DFT results

crystal & symmetry & system & theory & remark & average electron effective mass [m_0] & observed \\
\hline
1T-hafnium disulfide & P3̄m1, No. 164 & isolated sheet, N = 3 layers & optB86b-vdW & - & 0.44 & - \\
Mg2GeSiN4 & Pc & - & RPBE+D3 & - & 0.31 & - \\
Hf₂O₂STe & P2₁, No. 4 & - & DFT (LDA) & - & 0.93 & - \\
tetragonal thallium indium diselenide & I4/mcm, No. 140 & - & DFT-r2SCAN & - & 0.43 & - \\
ordered SnPtS₃.₅Se₀.₅ & Cm, No. 8 & - & LAK & - & 0.52 & - \\
ordered MoS₀.₇₅Se₁.₂₅ & Pm, No. 6 & - & rev-vdW-DF2 & doubtful & 0.58 & - \\
high quartz (silica) & - & - & DFT-PBEsol & - & 0.52 & SiO2 (amorphous): electron mass = 0.5 m_e (film, tunnelling effective mass, thermally grown thin oxide, Fowler-Nordheim tunnelling) \\
Y₃AlF₁₂ & Im3̄m, No. 229 & - & MS2 & - & 0.62 & - \\